First-principles data

We ran PBE on the (11-20) surface of SnCd2Se2Te (P3m1) (8.4 Å film) (remark: doubtful: it includes the strain energy of another functional's geometry) and found that its specific surface energy is 0.2 J/m². We ran PBE on In<sub>2</sub>GaAl<sub>2</sub>P<sub>5</sub>(11-20) (R3m) (film thickness 8.0 Å) (remark: doubtful: it includes the strain energy of another functional's geometry) and found that its specific surface energy is 0.7 J/m². We ran PBEsol on AsP(11-20) (R3m) (film thickness 9.1 Å) and found that its specific surface energy is 0.6 J/m². We ran PBEsol on BAlN<sub>2</sub>(100) (Pmn2<sub>1</sub>) (film thickness 9.9 Å) and found that its specific surface energy is 0.9 J/m². When the (110) surface of CsCl-type CsI (Pm-3m) (6.6 Å film) is calculated with PBE, the specific surface energy is 0.1 J/m². We ran PBEsol on Ta<sub>2</sub>NbN<sub>3</sub>(010) (Amm2) (film thickness 7.3 Å) and found that its specific surface energy is 3.4 J/m². We ran PBEsol on NiCu<sub>4</sub>(10-11) (R-3m) (film thickness 4.3 Å) and found that its specific surface energy is 2.0 J/m². We ran MACE-MPA-0 (machine-learned potential) on PdNiSi<sub>2</sub>(100) (Pmn2<sub>1</sub>) (film thickness 8.5 Å) and found that its specific surface energy is 1.5 J/m². When CuPt-ordered In<sub>2</sub>PAs(11-20) (R3m) (film thickness 8.6 Å) is calculated with PBE, the specific surface energy is 0.5 J/m². We ran PBEsol on the (110) surface of Mg2SSe (P4/mmm) (8.0 Å film) and found that its specific surface energy is 0.4 J/m². We ran PBEsol on the (010) surface of MgV2O6 (C2/m) (3.5 Å film) (remark: doubtful: it includes the strain energy of another functional's geometry) and found that its specific surface energy is 0.4 J/m². We ran PBE on TiSiC<sub>2</sub>(11-20) (P3m1) (film thickness 8.1 Å) (remark: doubtful: it includes the strain energy of another functional's geometry) and found that its specific surface energy is 1.9 J/m².